Calculated properties

| crystal | theory | remark | result |
|---|---|---|---|
| Ti_ad on free-standing ML 2H-WS₂ at 4% tensile biaxial strain | HSE06 | a charge is only barely stable; such values missed their lab check | transition level above valence band (+2/+1) 0.00 eV; transition level below conduction band (+2/+1) 1.38 eV; transition level relative to the vacuum level (+2/+1) -5.88 eV |
| substitutional Al on the Mo site in freestanding 2H-MoS₂ monolayer | HSE06 | a charge is only barely stable; such values missed their lab check | transition level above valence band (+1/0) 0.04 eV; transition level below conduction band (+1/0) 2.18 eV; transition level relative to the vacuum level (+1/0) -6.34 eV; transition level above valence band (-1/-2) 2.18 eV; transition level below conduction band (-1/-2) 0.05 eV; transition level relative to the vacuum level (-1/-2) -4.20 eV |